Simulation summary

With r2SCAN meta-GGA, we obtain for MnAu6Al (I4/mmm) a density of states at the Fermi energy including spin-orbit interaction of 0.28 per eV per atom.

Calculations on CoIr5 (P-62m) with r2SCAN meta-GGA yield a density of states at the Fermi energy including spin-orbit interaction of 0.89 per eV per atom and a cohesive energy Ec including the spin-orbit interaction of 6.03 eV atom⁻¹.

With r2SCAN meta-GGA, we obtain for Sr2Ir2Ge2B (C2/m) a density of states at the Fermi energy including spin-orbit interaction of 0.29 per eV per atom.

With r2SCAN meta-GGA, we obtain for Mg4Au5Al (P4/mmm) a density of states at the Fermi energy including spin-orbit interaction of 0.25 per eV per atom.